Relaxed structures from a DFT study of interstitial O near the interface of SiO2 on the polar faces of 4H-SiC (model 3)

They can include metastable forms and reference structures, such as a clean host or a free molecule. Learned potentials proposed many of the starting structures, and made any amorphous part.

A periodic cell (C91H8O63Si119, charge +1, net moment 1 μB), relaxed in r2SCAN:
281
Lattice="11.0972 0 0 -0.4268 11.089 0 -0.2774 0.1456 26.3739" pbc="T T T"
C 4.12 4.502 0.604
C 3.275 7.489 0.575
C 0.035 0.052 0.733
C 8.028 0.791 0.663
C 5.027 1.529 0.687
C 1.962 2.176 0.728
C 10.129 3.012 0.713
C 7.128 3.766 0.666
C 1.157 5.22 0.73
C 6.31 6.711 0.747
C 5.505 9.649 0.664
C 9.296 5.967 0.774
C 0.332 8.174 0.774
C 8.507 8.983 0.805
C 2.416 10.42 0.818
Si 3.719 2.761 1.228
Si 9.763 1.265 1.263
Si 6.736 2.032 1.3
Si 0.718 3.503 1.326
Si 8.842 4.245 1.304
Si 5.847 4.986 1.296
Si 2.865 5.745 1.259
Si 8.026 7.205 1.328
Si 5.011 7.945 1.288
Si 4.192 10.89 1.273
Si -0.109 6.457 1.353
Si 2.025 8.656 1.361
Si 10.223 9.445 1.394
Si 7.169 10.187 1.357
Si 1.61 0.542 1.613
C 9.732 1.276 3.188
C 6.729 2.022 3.19
C 3.725 2.761 3.155
C 0.752 3.497 3.215
C 8.857 4.237 3.2
C 5.862 4.982 3.186
C 2.887 5.733 3.17
C -0.094 6.46 3.236
C 8.019 7.216 3.216
C 5.013 7.942 3.187
C 2.043 8.67 3.246
C 7.168 10.162 3.229
C 4.172 10.889 3.188
C 10.18 9.426 3.27
C 1.617 0.543 3.399
Si 6.304 0.299 3.84
Si 8.44 2.511 3.828
Si 5.441 3.258 3.812
Si 2.463 4.004 3.82
Si 10.565 4.738 3.849
Si 7.578 5.477 3.828
Si 4.588 6.218 3.825
Si 6.726 8.433 3.84
Si 3.349 1.049 3.877
Si 0.311 1.794 3.898
Si 1.612 6.945 3.862
Si 9.726 7.696 3.869
Si 3.748 9.17 3.852
Si 0.768 9.885 3.938
Si 8.879 10.653 3.864
C 6.309 0.293 5.734
C 8.444 2.512 5.726
C 5.451 3.256 5.713
C 2.472 4 5.723
C 10.579 4.738 5.741
C 7.585 5.476 5.724
C 4.596 6.217 5.722
C 6.729 8.427 5.735
C 3.749 9.172 5.748
C 3.339 1.044 5.763
C 0.328 1.787 5.776
C 1.618 6.951 5.753
C 9.726 7.694 5.759
C 0.768 9.9 5.809
C 8.876 10.647 5.755
Si 6.733 2.02 6.347
Si 5.876 4.984 6.347
Si 1.622 0.552 6.398
Si 9.721 1.284 6.378
Si 3.752 2.772 6.365
Si 0.768 3.514 6.377
Si 8.871 4.244 6.352
Si 2.898 5.72 6.37
Si -0.088 6.463 6.381
Si 8.016 7.2 6.365
Si 5.025 7.936 6.37
Si 2.051 8.668 6.404
Si 10.151 9.413 6.407
Si 7.165 10.147 6.369
Si 4.183 10.892 6.381
C 6.733 2.017 8.229
C 3.748 2.771 8.247
C 8.879 4.251 8.233
C 5.875 4.985 8.235
C 8.023 7.203 8.25
C 1.62 0.554 8.287
C 9.727 1.281 8.253
C 0.775 3.515 8.261
C 2.895 5.725 8.259
C -0.083 6.473 8.269
C 5.024 7.934 8.26
C 2.048 8.674 8.29
C 10.154 9.418 8.295
C 7.169 10.139 8.257
C 4.178 10.889 8.264
Si 7.167 3.748 8.841
Si -0.091 0.056 8.922
Si 8.02 0.778 8.867
Si 5.019 1.533 8.877
Si 2.055 2.282 8.915
Si 10.161 3.009 8.864
Si 4.167 4.487 8.889
Si 1.193 5.241 8.907
Si 9.308 5.981 8.886
Si 6.321 6.711 8.877
Si 3.322 7.438 8.922
Si 0.342 8.192 8.937
Si 8.454 8.913 8.926
Si 5.461 9.655 8.896
Si 2.473 10.401 8.915
C 8.019 0.765 10.741
C 10.165 3.008 10.733
C 7.17 3.747 10.705
C -0.094 0.065 10.824
C 5.01 1.532 10.762
C 2.059 2.292 10.819
C 4.158 4.49 10.78
C 1.188 5.249 10.801
C 9.32 5.99 10.775
C 6.33 6.714 10.758
C 3.314 7.437 10.828
C 0.349 8.204 10.847
C 8.468 8.903 10.841
C 5.464 9.649 10.786
C 2.471 10.407 10.806
Si 6.735 2.013 11.308
Si 8.886 4.249 11.312
Si 5.885 4.984 11.321
Si 1.623 0.564 11.437
Si 9.694 1.311 11.397
Si 0.754 3.527 11.404
Si 5.035 7.918 11.411
Si 7.175 10.135 11.419
Si 4.185 10.89 11.405
Si 3.775 2.781 11.474
Si 2.882 5.708 11.473
Si -0.079 6.481 11.467
Si 8.025 7.166 11.469
Si 2.055 8.698 11.482
Si 10.171 9.434 11.499
C 6.735 1.977 13.126
C 8.911 4.255 13.128
C 5.871 4.984 13.136
C 1.629 0.599 13.317
C 9.663 1.341 13.287
C 0.731 3.541 13.276
C 5.034 7.881 13.285
C 7.182 10.107 13.318
C 4.208 10.874 13.286
C 3.811 2.783 13.448
C 2.874 5.686 13.418
C -0.059 6.491 13.387
C 8.025 7.122 13.419
C 2.074 8.723 13.4
C 10.185 9.46 13.442
Si 6.344 0.31 13.814
Si 0.274 1.823 13.828
Si 3.38 1.026 13.929
Si 8.308 2.652 13.871
Si 5.666 3.298 13.91
Si 10.515 4.761 13.887
Si 7.549 5.263 13.906
Si 4.634 6.13 13.879
Si 6.727 8.359 13.93
Si 8.861 10.713 13.912
Si 2.409 3.931 14.033
Si 1.657 7.003 14.03
Si 9.73 7.699 14.03
Si 3.825 9.15 13.955
Si 0.821 10.004 14.061
C 7.184 3.727 15.124
O 6.428 0.453 15.431
O 0.124 1.939 15.433
O 10.16 4.797 15.505
O 4.801 5.857 15.488
H 9.746 7.695 15.511
O 8.862 11.16 15.533
O 3.438 0.845 15.551
O 6.54 8.262 15.553
O 4.057 9.092 15.598
O 2.09 3.667 15.662
O 1.805 7.217 15.657
O 1.021 10.255 15.704
H 7.187 3.718 16.21
O 8.175 10.163 16.367
Si 1.05 2.689 16.515
Si 2.399 0.175 16.603
Si 5.325 8.682 16.552
Si 6.797 11.016 16.723
Si 10.465 4.89 17.092
Si 4.583 5.936 17.083
Si 1.811 6.755 17.213
O 1.716 1.472 17.327
O 0.439 6.011 17.406
O 0.069 3.493 17.516
O 3.038 5.745 17.464
O 5.012 7.439 17.53
O 5.854 9.921 17.456
O 7.569 1.243 17.56
O 5.396 4.775 17.834
O 2.695 10.537 17.837
O 9.267 5.423 18.049
O 1.828 7.818 18.433
Si 7.443 1.699 19.08
O 6.958 3.23 19.2
Si 5.616 4.125 19.299
O 10.485 7.601 19.439
Si 9.593 6.225 19.456
Si 2.541 10.519 19.452
O 4.381 3.183 19.75
Si 0.884 8.19 19.718
O 6.383 0.708 19.812
O 8.88 1.569 19.813
O 1.113 9.805 19.828
O 8.143 6.628 20.027
O 3.782 9.602 19.962
O 3.029 0.913 20.12
O 10.403 5.131 20.362
O 5.841 5.317 20.361
O 5.91 7.96 20.506
Si 6.727 6.597 20.794
Si 3.772 2.156 20.856
Si 4.746 8.935 21.071
O 1.343 7.61 21.174
Si 6.187 0.606 21.428
Si 8.984 1.673 21.417
O 4.942 1.556 21.814
O 2.801 2.99 21.834
O 9.345 3.174 21.845
Si 10.297 4.474 21.833
O 5.482 10.161 21.858
O 10.096 0.662 22
O 3.823 8.042 22.045
O 7.554 1.208 22.061
O 2.729 5.651 22.109
Si 2.448 7.237 22.293
O 7.046 6.435 22.381
O 0.608 4.131 22.525
Si 2.212 4.227 22.676
O 9.57 5.568 22.75
O 8.737 9.634 23.252
Si 8.201 6.019 23.42
Si 9.496 11.054 23.436
O 2.01 7.581 23.861
O -0.123 11.018 24.099
O 2.652 4.195 24.256
O 8.654 7.279 24.312
Si 8.055 8.743 24.416
O 9.042 0.82 24.481
O 7.705 4.946 24.494
O 6.449 8.63 24.525
O 5.24 4.08 24.612
O 7.17 2.443 24.658
O 3.954 9.112 24.677
O 5.951 11.12 24.665
O 4.087 6.395 24.754
Si 3.173 7.723 25.031
Si 3.898 4.815 25.107
Si 7.596 0.997 25.181
Si 6.734 3.876 25.184
Si 5.378 9.684 25.177
Si 0.81 0.389 25.548
O 1.378 1.961 25.702
O 8.548 9.439 25.786
O 1.758 10.574 25.782
H 4.757 1.658 25.962
H 9.885 3.18 25.988
H 0.83 5.359 26.005
H 6.052 6.853 26.025
H 0.052 8.33 26.049
H 9.052 6.131 26.059

A periodic cell (C91H8O63Si119, charge -1, net moment 1 μB), relaxed in r2SCAN:
281
Lattice="11.0972 0 0 -0.4268 11.089 0 -0.2774 0.1456 26.3739" pbc="T T T"
C 4.123 4.503 0.597
C 3.267 7.492 0.583
C 0.032 0.06 0.742
C 8.025 0.796 0.668
C 5.025 1.533 0.691
C 1.954 2.19 0.744
C 10.125 3.018 0.723
C 7.136 3.775 0.671
C 1.15 5.226 0.737
C 5.502 9.653 0.672
C 9.294 5.974 0.788
C 6.308 6.717 0.752
C 0.327 8.18 0.784
C 8.502 8.992 0.813
C 2.408 10.417 0.833
Si 3.712 2.76 1.225
Si 9.765 1.269 1.268
Si 6.734 2.036 1.301
Si 0.721 3.503 1.329
Si 8.846 4.249 1.317
Si 5.848 4.988 1.297
Si 2.863 5.745 1.256
Si 8.025 7.212 1.335
Si 5.006 7.948 1.293
Si 4.183 10.891 1.274
Si -0.109 6.462 1.361
Si 2.023 8.664 1.366
Si 10.222 9.453 1.398
Si 7.167 10.192 1.364
Si 1.618 0.55 1.611
C 9.724 1.28 3.195
C 6.721 2.026 3.192
C 3.717 2.765 3.157
C 0.742 3.502 3.223
C 8.851 4.24 3.212
C 5.855 4.984 3.188
C 2.88 5.733 3.171
C -0.102 6.463 3.245
C 8.011 7.221 3.223
C 5.004 7.945 3.191
C 7.159 10.167 3.236
C 4.163 10.892 3.191
C 2.034 8.669 3.254
C 10.171 9.429 3.276
C 1.609 0.547 3.402
Si 6.295 0.302 3.843
Si 8.434 2.512 3.833
Si 5.431 3.26 3.814
Si 2.454 4.004 3.823
Si 7.572 5.479 3.833
Si 4.579 6.218 3.826
Si 6.718 8.435 3.844
Si 3.338 1.051 3.88
Si 0.306 1.796 3.902
Si 10.56 4.739 3.857
Si 1.606 6.947 3.866
Si 9.721 7.699 3.874
Si 3.737 9.172 3.856
Si 0.762 9.889 3.94
Si 8.874 10.656 3.869
C 6.295 0.295 5.737
C 8.431 2.512 5.732
C 5.437 3.256 5.715
C 2.457 4 5.728
C 7.573 5.476 5.729
C 4.582 6.217 5.724
C 6.716 8.428 5.738
C 3.324 1.046 5.766
C 0.315 1.788 5.782
C 10.567 4.74 5.751
C 1.606 6.951 5.759
C 9.715 7.695 5.765
C 3.735 9.174 5.752
C 0.756 9.902 5.813
C 8.864 10.648 5.76
Si 5.861 4.984 6.349
Si 1.606 0.553 6.406
Si 9.708 1.284 6.385
Si 6.718 2.022 6.351
Si 3.737 2.773 6.369
Si 0.753 3.514 6.386
Si 8.858 4.243 6.358
Si 2.883 5.721 6.375
Si -0.101 6.465 6.389
Si 8.003 7.2 6.368
Si 5.009 7.936 6.371
Si 2.036 8.669 6.41
Si 10.139 9.415 6.412
Si 7.151 10.149 6.371
Si 4.167 10.894 6.384
C 6.715 2.016 8.231
C 3.729 2.769 8.25
C 8.866 4.246 8.238
C 5.858 4.982 8.234
C 8.008 7.2 8.249
C 1.6 0.552 8.297
C 9.711 1.278 8.258
C 0.757 3.511 8.273
C 2.878 5.721 8.264
C -0.096 6.473 8.278
C 5.005 7.93 8.257
C 2.03 8.672 8.297
C 10.14 9.418 8.3
C 7.152 10.138 8.256
C 4.158 10.889 8.263
Si 7.15 3.748 8.842
Si 10.983 0.055 8.936
Si 8.002 0.78 8.869
Si 4.999 1.533 8.879
Si 2.036 2.28 8.924
Si 10.141 3.001 8.88
Si 4.147 4.486 8.892
Si 1.175 5.237 8.918
Si 9.293 5.977 8.887
Si 6.303 6.709 8.873
Si 3.302 7.435 8.927
Si 8.438 8.912 8.924
Si 5.439 9.654 8.89
Si 2.453 10.399 8.923
Si 0.323 8.194 8.95
C 7.995 0.765 10.737
C 7.154 3.746 10.704
C 6.311 6.71 10.747
C 10.976 0.062 10.843
C 4.988 1.529 10.761
C 2.038 2.285 10.829
C 10.141 2.99 10.755
C 4.138 4.484 10.781
C 1.169 5.239 10.815
C 9.308 5.98 10.77
C 3.291 7.429 10.833
C 8.449 8.9 10.831
C 5.436 9.645 10.769
C 2.449 10.402 10.814
C 0.327 8.207 10.866
Si 6.715 2.011 11.306
Si 8.872 4.242 11.32
Si 5.867 4.98 11.313
Si 1.599 0.555 11.448
Si 9.658 1.29 11.438
Si 0.731 3.512 11.42
Si 8.014 7.159 11.448
Si 5.017 7.915 11.401
Si 7.149 10.132 11.396
Si 4.168 10.885 11.407
Si 3.755 2.774 11.478
Si 2.866 5.698 11.484
Si -0.095 6.476 11.473
Si 2.039 8.692 11.499
Si 10.139 9.436 11.528
C 6.707 1.984 13.115
C 8.898 4.255 13.138
C 5.848 4.984 13.122
C 1.601 0.587 13.326
C 0.701 3.517 13.297
C 5.019 7.878 13.269
C 7.138 10.101 13.251
C 4.187 10.876 13.283
C 9.605 1.302 13.352
C 2.86 5.673 13.44
C -0.072 6.486 13.389
C 8.016 7.114 13.374
C 2.066 8.716 13.426
C 3.785 2.779 13.452
C 10.143 9.464 13.485
Si 6.33 0.309 13.824
Si 0.23 1.791 13.847
Si 3.361 1.018 13.926
Si 8.273 2.652 13.877
Si 5.646 3.298 13.902
Si 10.504 4.758 13.896
Si 7.527 5.27 13.886
Si 4.63 6.135 13.877
Si 6.729 8.364 13.864
Si 1.643 6.991 14.043
Si 9.706 7.688 14.026
Si 3.837 9.154 13.968
Si 8.754 10.669 14.028
Si 2.382 3.91 14.051
Si 0.796 9.991 14.074
C 7.158 3.75 15.109
O 6.471 0.442 15.412
O 3.415 0.845 15.547
O 0.088 1.86 15.458
O 10.208 4.826 15.526
O 4.859 5.908 15.481
H 9.696 7.65 15.508
O 6.666 8.273 15.483
O 4.156 9.102 15.596
O 8.446 10.712 15.633
O 2.042 3.629 15.681
O 1.768 7.175 15.678
O 1.015 10.236 15.717
H 7.166 3.734 16.192
Si 1.008 2.635 16.531
Si 5.499 8.771 16.506
Si 2.4 0.158 16.603
Si 7.165 11.148 16.634
Si 10.512 4.871 17.115
Si 4.733 6.017 17.087
O 7.53 1.686 17.203
Si 1.882 6.725 17.233
O 1.703 1.437 17.345
O 6.159 9.983 17.302
O -0.005 3.415 17.519
O 0.6 5.849 17.511
O 3.188 5.829 17.484
O 5.187 7.521 17.5
O 5.552 4.843 17.81
O 2.723 10.517 17.816
O 9.327 5.488 18.034
O 8.551 0.168 18.088
O 1.85 7.829 18.415
Si 7.72 1.575 18.873
O 7.062 3.129 19.154
Si 5.777 4.059 19.224
O 10.534 7.615 19.442
Si 2.6 10.525 19.431
Si 9.631 6.249 19.462
O 4.449 3.193 19.62
O 6.582 0.679 19.691
Si 0.934 8.198 19.715
O 9.049 1.821 19.831
O 1.181 9.807 19.844
O 3.851 9.612 19.925
O 8.189 6.67 20.033
O 3.075 0.932 20.066
O 5.964 5.23 20.345
O 10.409 5.137 20.371
O 5.908 7.885 20.537
Si 3.864 2.185 20.747
Si 6.773 6.545 20.793
Si 4.81 8.959 21.051
O 1.395 7.594 21.162
Si 6.313 0.631 21.276
Si 9.046 1.775 21.415
O 5.044 1.559 21.664
O 2.925 3.038 21.756
O 5.595 10.19 21.766
Si 10.369 4.521 21.863
O 10.12 0.708 22.01
O 7.615 1.261 22.012
O 9.42 3.23 22.003
O 2.859 5.699 22.104
O 3.841 8.15 22.064
Si 2.508 7.274 22.29
O 7.116 6.375 22.381
O 0.724 4.19 22.464
Si 2.329 4.257 22.619
O 9.692 5.65 22.788
O 8.735 9.655 23.254
Si 8.278 6.015 23.43
Si 9.491 11.084 23.428
O 2.026 7.593 23.851
O -0.136 11.025 24.109
O 2.735 4.188 24.209
O 8.644 7.295 24.334
Si 8.049 8.763 24.416
O 9.033 0.837 24.483
O 7.825 4.903 24.493
O 6.441 8.637 24.517
O 5.311 4.178 24.603
O 7.135 2.438 24.67
O 3.947 9.131 24.692
O 5.948 11.121 24.672
O 4.09 6.425 24.766
Si 3.166 7.742 25.044
Si 3.934 4.838 25.101
Si 7.59 1 25.186
Si 6.784 3.896 25.187
Si 5.376 9.691 25.187
Si 0.812 0.398 25.553
O 1.356 1.973 25.699
O 8.531 9.457 25.79
O 1.737 10.555 25.783
H 4.756 1.662 25.966
H 9.879 3.188 25.998
H 0.819 5.365 26.011
H 6.05 6.864 26.031
H 9.051 6.133 26.073
H 0.047 8.336 26.06

A periodic cell (C91H8O63Si119, net moment 2 μB), relaxed in r2SCAN:
281
Lattice="11.0972 0 0 -0.4268 11.089 0 -0.2774 0.1456 26.3739" pbc="T T T"
C 4.123 4.506 0.593
C 3.266 7.495 0.581
C 0.029 0.06 0.739
C 8.024 0.797 0.665
C 5.024 1.535 0.687
C 1.955 2.186 0.735
C 10.125 3.018 0.72
C 7.135 3.776 0.668
C 1.151 5.226 0.733
C 6.307 6.718 0.749
C 5.501 9.655 0.669
C 9.293 5.974 0.785
C 0.326 8.18 0.779
C 8.5 8.992 0.807
C 2.408 10.422 0.826
Si 3.713 2.764 1.22
Si 9.759 1.269 1.264
Si 6.734 2.038 1.295
Si 0.717 3.506 1.326
Si 8.843 4.251 1.313
Si 5.847 4.99 1.291
Si 2.863 5.748 1.252
Si 8.022 7.213 1.33
Si 5.005 7.95 1.288
Si 4.185 10.894 1.271
Si -0.111 6.463 1.356
Si 2.02 8.663 1.363
Si 10.218 9.453 1.393
Si 7.164 10.194 1.359
Si 1.61 0.55 1.611
C 9.723 1.28 3.192
C 6.721 2.027 3.189
C 3.716 2.765 3.153
C 0.742 3.502 3.219
C 8.851 4.241 3.209
C 5.854 4.985 3.185
C 2.879 5.735 3.168
C -0.102 6.463 3.242
C 8.011 7.221 3.22
C 5.003 7.945 3.189
C 7.159 10.167 3.234
C 4.162 10.893 3.189
C 2.033 8.672 3.251
C 10.171 9.429 3.273
C 1.608 0.547 3.401
Si 6.294 0.303 3.839
Si 8.432 2.513 3.829
Si 5.431 3.261 3.81
Si 2.454 4.006 3.819
Si 7.57 5.48 3.829
Si 4.578 6.22 3.822
Si 6.716 8.436 3.84
Si 3.338 1.053 3.876
Si 0.303 1.797 3.899
Si 10.559 4.741 3.853
Si 1.605 6.948 3.862
Si 9.719 7.7 3.87
Si 3.737 9.173 3.852
Si 0.76 9.89 3.938
Si 8.871 10.656 3.865
C 6.295 0.295 5.734
C 8.431 2.512 5.73
C 5.437 3.256 5.712
C 2.457 4.001 5.726
C 10.568 4.74 5.748
C 7.573 5.476 5.727
C 4.582 6.217 5.722
C 6.716 8.428 5.736
C 3.735 9.174 5.749
C 3.324 1.046 5.764
C 0.315 1.788 5.78
C 1.607 6.952 5.757
C 9.715 7.695 5.763
C 0.756 9.902 5.812
C 8.864 10.648 5.759
Si 6.718 2.022 6.346
Si 5.861 4.983 6.346
Si 1.606 0.553 6.402
Si 9.708 1.284 6.381
Si 3.737 2.773 6.366
Si 0.754 3.514 6.383
Si 8.859 4.243 6.354
Si 2.884 5.72 6.371
Si -0.1 6.465 6.386
Si 8.003 7.2 6.364
Si 5.009 7.935 6.367
Si 2.037 8.669 6.407
Si 10.139 9.415 6.409
Si 7.151 10.148 6.367
Si 4.167 10.894 6.38
C 6.714 2.016 8.229
C 3.729 2.77 8.249
C 8.865 4.246 8.236
C 5.857 4.982 8.233
C 8.008 7.2 8.248
C 1.6 0.552 8.296
C 9.711 1.278 8.257
C 0.757 3.512 8.272
C 2.877 5.722 8.263
C -0.096 6.473 8.277
C 5.004 7.93 8.256
C 2.03 8.673 8.296
C 10.14 9.418 8.299
C 7.151 10.138 8.255
C 4.157 10.889 8.261
Si 7.151 3.747 8.84
Si 10.984 0.054 8.935
Si 8.003 0.779 8.867
Si 5 1.532 8.877
Si 2.036 2.28 8.923
Si 10.142 3.001 8.878
Si 4.148 4.485 8.89
Si 1.176 5.237 8.917
Si 9.294 5.977 8.886
Si 6.304 6.709 8.871
Si 3.302 7.434 8.925
Si 0.324 8.193 8.949
Si 8.439 8.912 8.923
Si 5.439 9.652 8.887
Si 2.454 10.398 8.921
C 7.994 0.765 10.735
C 7.152 3.747 10.702
C 6.31 6.711 10.746
C 10.975 0.062 10.842
C 4.986 1.53 10.76
C 2.037 2.286 10.829
C 10.14 2.991 10.754
C 4.136 4.486 10.781
C 1.168 5.24 10.815
C 9.308 5.981 10.77
C 3.289 7.429 10.832
C 8.449 8.9 10.831
C 5.434 9.644 10.768
C 2.448 10.403 10.813
C 0.326 8.208 10.866
Si 6.711 2.015 11.306
Si 8.868 4.245 11.322
Si 5.864 4.983 11.314
Si 9.654 1.292 11.44
Si 0.729 3.516 11.423
Si 5.013 7.916 11.403
Si 7.144 10.134 11.398
Si 4.165 10.888 11.409
Si 1.597 0.558 11.451
Si 3.752 2.777 11.481
Si 2.863 5.7 11.488
Si -0.097 6.479 11.477
Si 8.011 7.161 11.451
Si 2.038 8.695 11.502
Si 10.136 9.438 11.532
C 6.709 1.983 13.114
C 8.9 4.252 13.138
C 5.85 4.982 13.123
C 1.601 0.587 13.326
C 0.701 3.518 13.297
C 5.019 7.875 13.269
C 7.139 10.097 13.251
C 4.188 10.875 13.283
C 9.605 1.301 13.352
C 2.859 5.672 13.441
C -0.071 6.487 13.391
C 8.018 7.111 13.376
C 2.066 8.717 13.425
C 3.787 2.778 13.453
C 10.144 9.464 13.485
Si 6.328 0.309 13.831
Si 3.359 1.018 13.933
Si 0.228 1.795 13.854
Si 8.266 2.658 13.887
Si 5.644 3.299 13.91
Si 10.502 4.761 13.906
Si 7.524 5.269 13.896
Si 4.628 6.135 13.886
Si 6.724 8.363 13.872
Si 9.705 7.691 14.035
Si 3.836 9.154 13.975
Si 8.751 10.67 14.037
Si 2.379 3.911 14.059
Si 1.644 6.995 14.051
Si 0.795 9.994 14.082
C 7.153 3.752 15.115
O 6.477 0.445 15.414
O 3.416 0.843 15.55
O 0.084 1.863 15.461
O 10.196 4.824 15.528
O 4.864 5.905 15.483
H 9.695 7.654 15.515
O 6.664 8.271 15.487
O 4.159 9.104 15.597
O 8.446 10.709 15.636
O 2.039 3.627 15.682
O 1.774 7.185 15.68
O 1.015 10.239 15.718
H 7.16 3.735 16.198
Si 1.003 2.636 16.54
Si 5.498 8.77 16.516
Si 2.401 0.158 16.612
Si 7.169 11.149 16.647
Si 10.504 4.874 17.121
Si 4.731 6.013 17.094
O 7.535 1.685 17.206
Si 1.882 6.727 17.238
O 1.702 1.437 17.346
O 6.158 9.985 17.304
O -0.009 3.418 17.521
O 3.184 5.824 17.476
O 0.596 5.854 17.494
O 5.182 7.519 17.501
O 5.553 4.84 17.811
O 2.725 10.516 17.819
O 9.321 5.493 18.034
O 8.557 0.165 18.091
O 1.851 7.827 18.42
Si 7.721 1.581 18.879
O 7.065 3.133 19.152
Si 5.777 4.059 19.229
O 10.532 7.618 19.437
Si 2.6 10.525 19.438
Si 9.625 6.254 19.465
O 4.451 3.191 19.619
O 6.586 0.68 19.692
Si 0.93 8.2 19.717
O 9.052 1.824 19.831
O 1.179 9.809 19.843
O 3.851 9.612 19.926
O 8.183 6.676 20.031
O 3.074 0.934 20.065
O 5.963 5.23 20.347
O 10.404 5.141 20.37
O 5.901 7.883 20.54
Si 3.866 2.185 20.748
Si 6.77 6.546 20.796
Si 4.807 8.96 21.055
O 1.388 7.596 21.164
Si 6.315 0.63 21.277
Si 9.047 1.779 21.416
O 5.046 1.558 21.664
O 2.929 3.04 21.758
O 5.595 10.19 21.769
Si 10.368 4.523 21.862
O 10.125 0.715 22.01
O 7.618 1.259 22.013
O 9.415 3.236 22.004
O 2.857 5.702 22.105
O 3.834 8.156 22.07
Si 2.503 7.276 22.289
O 7.118 6.377 22.383
O 0.724 4.188 22.46
Si 2.327 4.259 22.614
O 9.698 5.654 22.791
O 8.728 9.658 23.251
Si 8.282 6.018 23.429
Si 9.489 11.085 23.422
O 2.021 7.592 23.853
O -0.138 11.018 24.108
O 2.731 4.191 24.208
O 8.644 7.297 24.337
Si 8.046 8.763 24.411
O 9.037 0.837 24.486
O 7.83 4.907 24.496
O 6.438 8.637 24.518
O 5.311 4.18 24.601
O 7.136 2.44 24.668
O 3.941 9.137 24.695
O 5.948 11.123 24.671
O 4.093 6.428 24.767
Si 3.165 7.744 25.036
Si 3.934 4.841 25.093
Si 7.591 1.002 25.179
Si 6.785 3.9 25.18
Si 5.374 9.693 25.18
Si 0.805 0.397 25.548
O 1.361 1.97 25.701
O 8.527 9.459 25.788
O 1.742 10.568 25.785
H 4.757 1.663 25.962
H 9.878 3.188 25.995
H 0.82 5.364 26.007
H 6.049 6.865 26.028
H 9.048 6.134 26.07
H 0.046 8.336 26.055
